At the GGA-PBE level, CdCoC₂S₆ (R3̄, no. 148) shows a D(E) averaged from about 0.2 eV below to about 0.2 eV above E_F of 0.405 states/eV per atom, a spin polarization near E_F of 92.62 % and a highest spin magnetic moment among all atomic sites of 0.743 μB.
At the revPBE level, CsCl-type ruthenium monosilicide (remark: doubtful) shows a D(E) averaged from about 0.2 eV below to about 0.2 eV above E_F of 0.142 states/eV per atom.
At the TPSS level, MnTe (manganese monotelluride) (P6₃/mmc, no. 194) (remark: doubtful) shows a D(E) averaged from about 0.2 eV below to about 0.2 eV above E_F of 0.245 states/eV per atom.
At the rev-vdW-DF2 level, Pt₃TeSe₅ (P3m1, no. 156) (+2.4% (0001) biaxial strain, out-of-plane dimension fixed) shows a D(E) averaged from about 0.2 eV below to about 0.2 eV above E_F of 0.371 states/eV per atom, a strain energy E_s of 16.45 meV atom⁻¹ and a mean in-plane normal stress in the tension-positive convention of 4.923 GPa.
According to r2SCAN+rVV10, FeNi₂O₃ (P3̄m1, no. 164) (under biaxial strain of -0.8% in the (101̄0) plane) (remark: not the ground state) has a D(E) averaged from about 0.2 eV below to about 0.2 eV above E_F of 0.447 states/eV per atom, a spin polarization near E_F of -100 % and a highest spin magnetic moment among all atomic sites of 3.732 μB.
At the GGA-PBE level, LiScMn₂O₄ (P4/mmm, no. 123) (same cell size and shape as LiScFe₂O₄) shows a D(E) averaged from about 0.2 eV below to about 0.2 eV above E_F of 0.272 states/eV per atom, a spin polarization near E_F of -43.06 % and a highest spin magnetic moment among all atomic sites of 2.908 μB.
At the GGA-PBE level, CrMoC (P3m1, no. 156) (same cell size and shape as HfMoC) shows a D(E) averaged from about 0.2 eV below to about 0.2 eV above E_F of 0.932 states/eV per atom, a mean magnitude of the group velocity on the Fermi surface of 2.427 10⁵ m/s, a spin polarization near E_F of 55.48 %, a highest spin magnetic moment among all atomic sites of 1.614 μB, an intraband plasma frequency ω_p (isotropic average) of 3.490 eV and an in-plane Drude plasma frequency of 3.698 eV.
At the GGA-PBE level, LaPb₃ (Pm3̄m, no. 221) shows a D(E) averaged from about 0.2 eV below to about 0.2 eV above E_F of 0.679 states/eV per atom, a Voigt–Reuss–Hill shear modulus of 15.68 GPa, an isotropic Young's modulus in the Voigt–Reuss–Hill (VRH) scheme of 42.09 GPa, an elastic constant C11 of 57.20 GPa, an elastic constant C12 of 37.98 GPa and an elastic constant C44 of 21.77 GPa.
According to r2SCAN+SOC, LiCo2GaO4 (C2/m) (remark: doubtful) has a D(E) averaged from about 0.2 eV below to about 0.2 eV above E_F of 0.063 states/eV per atom.
According to r2SCAN+rVV10, Ir₂RhNiAl₄ (P4mm, no. 99) (under biaxial strain of +1.5% in the (001) plane) has a D(E) averaged from about 0.2 eV below to about 0.2 eV above E_F of 0.314 states/eV per atom.
At the WC level, NaBa3N (P63/mmc) shows a D(E) averaged from about 0.2 eV below to about 0.2 eV above E_F of 0.789 states/eV per atom.
At the optB86b-vdW level, AuCu3-type ScIn3 (Pm-3m) shows a D(E) averaged from about 0.2 eV below to about 0.2 eV above E_F of 0.520 states/eV per atom, a Voigt–Reuss–Hill shear modulus of 24.22 GPa, an isotropic Young's modulus in the Voigt–Reuss–Hill (VRH) scheme of 64.18 GPa, an elastic constant C11 of 95.08 GPa, an elastic constant C12 of 44.11 GPa and an elastic constant C44 of 23.41 GPa.
At the GGA-PBEsol level, PdSiC (F4̄3m, no. 216) shows a D(E) averaged from about 0.2 eV below to about 0.2 eV above E_F of 0.470 states/eV per atom and a mean magnitude of the group velocity on the Fermi surface of 5.142 10⁵ m/s.
According to GGA-PBE, C15 Laves phase BaPd2 (Fd-3m) (remark: doubtful) has a D(E) averaged from about 0.2 eV below to about 0.2 eV above E_F of 0.198 states/eV per atom.
At the GGA-PBE level, TiNiSi₂ (P4/mmm, no. 123) (+2.4% strain applied along the [001] axis) shows a D(E) averaged from about 0.2 eV below to about 0.2 eV above E_F of 0.504 states/eV per atom, a mean magnitude of the group velocity on the Fermi surface of 4.116 10⁵ m/s, a strain energy E_s of 4.423 meV atom⁻¹ and a uniaxial normal stress (compression negative) of 4.540 GPa.
According to GGA-PBE, Cd2AsCl (R-3m) has a D(E) averaged from about 0.2 eV below to about 0.2 eV above E_F of 0.208 states/eV per atom and a mean magnitude of the group velocity on the Fermi surface of 5.641 10⁵ m/s.
According to r²SCAN, RhCuAl₂ (P4mm, no. 99) (+2% (001) biaxial strain, out-of-plane dimension fixed) has a D(E) averaged from about 0.2 eV below to about 0.2 eV above E_F of 0.441 states/eV per atom and a mean magnitude of the group velocity on the Fermi surface of 4.942 10⁵ m/s.
According to WC, CoCu₃ (R3̄m, no. 166) (-4.5% (112̄0) biaxial strain, out-of-plane dimension fixed) has a D(E) averaged from about 0.2 eV below to about 0.2 eV above E_F of 0.654 states/eV per atom, a mean magnitude of the group velocity on the Fermi surface of 4.189 10⁵ m/s, a spin polarization near E_F of -43.02 % and a highest spin magnetic moment among all atomic sites of 1.297 μB.
According to LDA (VWN), CrSe₂ (chromium diselenide) (P3̄m1, no. 164) has a D(E) averaged from about 0.2 eV below to about 0.2 eV above E_F of 0.617 states/eV per atom, a mean magnitude of the group velocity on the Fermi surface of 3.405 10⁵ m/s, a spin polarization near E_F of 74.91 % and a highest spin magnetic moment among all atomic sites of 2.298 μB.
According to r²SCAN, NbTi (Cmmm, no. 65) has a D(E) averaged from about 0.2 eV below to about 0.2 eV above E_F of 1.538 states/eV per atom and a mean magnitude of the group velocity on the Fermi surface of 3.862 10⁵ m/s.
At the GGA-PBE level, NaLaVO₄ (I4mm, no. 107) shows a D(E) averaged from about 0.2 eV below to about 0.2 eV above E_F of 0.503 states/eV per atom, a spin polarization near E_F of 86.88 % and a highest spin magnetic moment among all atomic sites of 0.704 μB.
According to r²SCAN, hcp copper (at 6 GPa) has a D(E) averaged from about 0.2 eV below to about 0.2 eV above E_F of 0.293 states/eV per atom.
At the r²SCAN level, Ba2RuNbO6 (P4/mmm) (+1% uniaxial strain along [110]) shows a D(E) averaged from about 0.2 eV below to about 0.2 eV above E_F of 0.201 states/eV per atom, a spin polarization near E_F of -72.84 %, a highest spin magnetic moment among all atomic sites of 0.878 μB, a strain energy E_s of 0.936 meV atom⁻¹ and a uniaxial normal stress (compression negative) of 2.479 GPa.
At the RPBE level, OsTcO₆ (P4/mmm, no. 123) (at 4 GPa) shows a D(E) averaged from about 0.2 eV below to about 0.2 eV above E_F of 0.305 states/eV per atom.